| formula | symmetry | functional | frequency of the most intense IR-active phonon [1/cm] | absolute infrared intensity of the most intense band [km/mol] | infrared intensity sum [km/mol] | wavenumber of the highest-lying longitudinal polar phonon [1/cm] |
|---|---|---|---|---|---|---|
| tetragonal MgInGaSe4 | I-4, No. 82 | r²SCAN+rVV10 and r²SCAN | 274 | 457 | 1519 | 311 |
| monoclinic Ag4HgSi2S7 | Cc, No. 9 | r²SCAN | 423 | 886 | 4767 | 576 |
| orthorhombic KNaMnO2 | Cccm, No. 66 | r²SCAN+U and HSE06 | 507 | 413 | 1884 | 607 |
| monoclinic AgNb2O6 | P2_1/c, No. 14 | r²SCAN and HSE06 | 520 | 2274 | 17813 | 903 |
| triclinic C2H14F2Fe2N2O10S2 | P-1, No. 2 | r²SCAN+U+rVV10 and HSE06 | 3137 | 2612 | 20468 | 3634 |
| orthorhombic InWO4 | Cmmm, No. 65 | r²SCAN+U and HSE06 | 334 | 2207 | 7051 | 843 |
| rhombohedral CaHf(SO4)3 | R3c, No. 161 | r²SCAN | 951 | 3248 | 15719 | 1327 |
| monoclinic YTa3N6 | P2_1/m, No. 11 | r²SCAN | 304 | 5838 | 24487 | 789 |